First-principles data

| crystal | system | method | remark | segregation energy from the film's middle (negative if favorable) [eV per Lu] |
|---|---|---|---|---|
| freestanding HfO$_{2}$ membrane with (101) faces and 6 cation layers, derived from the tetragonal P42/nmc polymorph | bare slab with 2 Lu replacing surface-layer Hf and 1 oxygen vacancy per 45 Å² in-plane cell, indices in the 3.6 × 3.6 × 5.2 Å basis | PBEsol on r2SCAN+rVV10 geometries | the same calculation in r2SCAN+rVV10 missed its lab check; the doped film is only metastable; includes the doped film's leaving its phase with the dopants in the middle | -0.051 |